{"formula": "CsSnF3", "sg": "Pnma", "case": "holes", "xc": "r2SCAN with spin–orbit coupling", "S at carrier concentration 1e+18 cm⁻³ and T = 600 K [μV K⁻¹]": 737, "S at carrier concentration 1e+19 cm⁻³ and T = 600 K [μV K⁻¹]": 538, "S at carrier concentration 1e+20 cm⁻³ and T = 600 K [μV K⁻¹]": 341, "S at carrier concentration 1e+21 cm⁻³ and T = 600 K [μV K⁻¹]": 153}
{"formula": "rhombohedral ZnAlSbTe", "sg": "R3m, rhombohedral", "case": "electron transport", "xc": "HSE06 with spin–orbit coupling", "S at carrier concentration 1e+18 cm⁻³ and T = 600 K [μV K⁻¹]": -553, "S at carrier concentration 1e+19 cm⁻³ and T = 600 K [μV K⁻¹]": -368, "S at carrier concentration 1e+20 cm⁻³ and T = 600 K [μV K⁻¹]": -219, "S at carrier concentration 1e+21 cm⁻³ and T = 600 K [μV K⁻¹]": -101}
{"formula": "Ca2Sb2O7", "sg": "Imma", "case": "holes", "xc": "r2SCAN with spin–orbit coupling", "S at carrier concentration 1e+18 cm⁻³ and T = 600 K [μV K⁻¹]": 758, "S at carrier concentration 1e+19 cm⁻³ and T = 600 K [μV K⁻¹]": 559, "S at carrier concentration 1e+20 cm⁻³ and T = 600 K [μV K⁻¹]": 362, "S at carrier concentration 1e+21 cm⁻³ and T = 600 K [μV K⁻¹]": 172}
{"formula": "BaSbO2Cl", "sg": "Cmcm", "case": "holes", "xc": "r2SCAN with spin–orbit coupling", "S at carrier concentration 1e+18 cm⁻³ and T = 600 K [μV K⁻¹]": 738, "S at carrier concentration 1e+19 cm⁻³ and T = 600 K [μV K⁻¹]": 539, "S at carrier concentration 1e+20 cm⁻³ and T = 600 K [μV K⁻¹]": 341, "S at carrier concentration 1e+21 cm⁻³ and T = 600 K [μV K⁻¹]": 143}
{"formula": "stillwellite-type SrBAsO5", "case": "electron transport", "xc": "HSE06 with spin–orbit coupling", "S at carrier concentration 1e+18 cm⁻³ and T = 600 K [μV K⁻¹]": -497, "S at carrier concentration 1e+19 cm⁻³ and T = 600 K [μV K⁻¹]": -302, "S at carrier concentration 1e+20 cm⁻³ and T = 600 K [μV K⁻¹]": -127}
{"formula": "BaB2O4", "sg": "R-3c", "case": "electrons", "xc": "HSE06 with spin–orbit coupling", "S at carrier concentration 1e+18 cm⁻³ and T = 600 K [μV K⁻¹]": -520, "S at carrier concentration 1e+19 cm⁻³ and T = 600 K [μV K⁻¹]": -324, "S at carrier concentration 1e+20 cm⁻³ and T = 600 K [μV K⁻¹]": -144}
{"formula": "monoclinic Sr2Mg2P3", "sg": "C2/m, monoclinic", "case": "electron transport", "xc": "r2SCAN with spin–orbit coupling", "remark": "The undoped crystal's own electrons and holes change the coefficient by 10 μV/K or more up to 10¹⁹ per cm³ at 900 K, and the second set's often at heavier doping and lower temperature too. Those values hang on the gap, and on giving electrons and holes the same relaxation time. r2SCAN usually makes a gap too narrow. HSE06 gives these bands a gap of 1.10 eV", "S at carrier concentration 1e+18 cm⁻³ and T = 600 K [μV K⁻¹]": -575, "S at carrier concentration 1e+19 cm⁻³ and T = 600 K [μV K⁻¹]": -383, "S at carrier concentration 1e+20 cm⁻³ and T = 600 K [μV K⁻¹]": -194, "S at carrier concentration 1e+21 cm⁻³ and T = 600 K [μV K⁻¹]": -33}
{"formula": "tetragonal Cd4OF6", "sg": "P4_2/nmc, tetragonal", "case": "hole carriers", "xc": "r2SCAN with spin–orbit coupling", "remark": "The holes are so heavy that they may hop rather than move in bands, which the calculation assumes", "S at carrier concentration 1e+18 cm⁻³ and T = 600 K [μV K⁻¹]": 838, "S at carrier concentration 1e+19 cm⁻³ and T = 600 K [μV K⁻¹]": 640, "S at carrier concentration 1e+20 cm⁻³ and T = 600 K [μV K⁻¹]": 442, "S at carrier concentration 1e+21 cm⁻³ and T = 600 K [μV K⁻¹]": 243}
{"formula": "rhombohedral NaZn4As3", "sg": "R-3m, rhombohedral", "case": "electron transport", "xc": "HSE06 with spin–orbit coupling", "S at carrier concentration 1e+18 cm⁻³ and T = 600 K [μV K⁻¹]": -604, "S at carrier concentration 1e+19 cm⁻³ and T = 600 K [μV K⁻¹]": -412, "S at carrier concentration 1e+20 cm⁻³ and T = 600 K [μV K⁻¹]": -220, "S at carrier concentration 1e+21 cm⁻³ and T = 600 K [μV K⁻¹]": -60}
{"formula": "monoclinic Sr3Ta2O8", "sg": "C2/c, monoclinic", "case": "hole carriers", "xc": "HSE06 with spin–orbit coupling", "remark": "The holes are so heavy that they may hop rather than move in bands, which the calculation assumes", "S at carrier concentration 1e+18 cm⁻³ and T = 600 K [μV K⁻¹]": 792, "S at carrier concentration 1e+19 cm⁻³ and T = 600 K [μV K⁻¹]": 594, "S at carrier concentration 1e+20 cm⁻³ and T = 600 K [μV K⁻¹]": 395, "S at carrier concentration 1e+21 cm⁻³ and T = 600 K [μV K⁻¹]": 194}
{"formula": "orthorhombic AgZnPS4", "sg": "Pna2_1, orthorhombic", "case": "electron transport", "xc": "r2SCAN with spin–orbit coupling", "S at carrier concentration 1e+18 cm⁻³ and T = 600 K [μV K⁻¹]": -678, "S at carrier concentration 1e+19 cm⁻³ and T = 600 K [μV K⁻¹]": -480, "S at carrier concentration 1e+20 cm⁻³ and T = 600 K [μV K⁻¹]": -286, "S at carrier concentration 1e+21 cm⁻³ and T = 600 K [μV K⁻¹]": -114}
{"formula": "monoclinic K3Na2LiTeO6", "sg": "Cc, monoclinic", "case": "hole carriers", "xc": "HSE06 with spin–orbit coupling", "remark": "The holes are so heavy that they may hop rather than move in bands, which the calculation assumes", "S at carrier concentration 1e+18 cm⁻³ and T = 600 K [μV K⁻¹]": 811, "S at carrier concentration 1e+19 cm⁻³ and T = 600 K [μV K⁻¹]": 613, "S at carrier concentration 1e+20 cm⁻³ and T = 600 K [μV K⁻¹]": 414, "S at carrier concentration 1e+21 cm⁻³ and T = 600 K [μV K⁻¹]": 218}
{"formula": "tetragonal Hg2Cd2ZnSe5", "sg": "I-4m2, tetragonal", "case": "electron transport", "xc": "r2SCAN with spin–orbit coupling", "remark": "The undoped crystal's own electrons and holes change the coefficient by 10 μV/K or more up to 10¹⁸ per cm³ at 600 K and up to 10¹⁸ at 900 K, and the second set's often at heavier doping and lower temperature too. Those values hang on the gap, and on giving electrons and holes the same relaxation time. r2SCAN usually makes a gap too narrow. HSE06 gives these bands a gap of 0.68 eV", "S at carrier concentration 1e+18 cm⁻³ and T = 600 K [μV K⁻¹]": -184, "S at carrier concentration 1e+19 cm⁻³ and T = 600 K [μV K⁻¹]": -90}
{"formula": "Ti(SeO3)2", "sg": "P21/c", "case": "holes", "xc": "r2SCAN with spin–orbit coupling", "S at carrier concentration 1e+18 cm⁻³ and T = 600 K [μV K⁻¹]": 834, "S at carrier concentration 1e+19 cm⁻³ and T = 600 K [μV K⁻¹]": 635, "S at carrier concentration 1e+20 cm⁻³ and T = 600 K [μV K⁻¹]": 437, "S at carrier concentration 1e+21 cm⁻³ and T = 600 K [μV K⁻¹]": 241}
{"formula": "Sr3P4O13", "sg": "P-1", "case": "electrons", "xc": "r2SCAN with spin–orbit coupling", "S at carrier concentration 1e+18 cm⁻³ and T = 600 K [μV K⁻¹]": -492, "S at carrier concentration 1e+19 cm⁻³ and T = 600 K [μV K⁻¹]": -297, "S at carrier concentration 1e+20 cm⁻³ and T = 600 K [μV K⁻¹]": -123}
{"formula": "rhombohedral MgB9N", "sg": "R-3m, rhombohedral", "case": "hole carriers", "xc": "r2SCAN with spin–orbit coupling", "S at carrier concentration 1e+18 cm⁻³ and T = 600 K [μV K⁻¹]": 676, "S at carrier concentration 1e+19 cm⁻³ and T = 600 K [μV K⁻¹]": 478, "S at carrier concentration 1e+20 cm⁻³ and T = 600 K [μV K⁻¹]": 282, "S at carrier concentration 1e+21 cm⁻³ and T = 600 K [μV K⁻¹]": 110}